r²SCAN run on V-W-Ru compound V5WRu4 [P4/mmm, no. 123] finished: real part of the dielectric constant at a wavelength of 633 nm = 5.7, imaginary part of the dielectric constant at a wavelength of 633 nm = 34
r²SCAN run on Y2PtGa [P21/m] finished: real part of the dielectric constant at a wavelength of 633 nm = -5.4, imaginary part of the dielectric constant at a wavelength of 633 nm = 15
r²SCAN run on zirconium palladium antimonide Zr2PdSb3 [P-4m2, no. 115] finished: real part of the dielectric constant at a wavelength of 633 nm = -0.95, imaginary part of the dielectric constant at a wavelength of 633 nm = 16
r²SCAN run on yttrium magnesium silicide YMg2Si2 [I4/mmm, no. 139] finished: real part of the dielectric constant at a wavelength of 633 nm = 2.0, imaginary part of the dielectric constant at a wavelength of 633 nm = 15